DFT results

With r2SCAN, we obtain for a complex of a C atom occupying an O lattice site and a C atom occupying an O lattice site in baddeleyite (ZrO₂) (charge +2, at a 3-fold site of O, C1 symmetry) (remark: the structure may be metastable in r2SCAN) a bond length C-C (at the defect) of 1.248 Å and a net spin moment of 0 μB.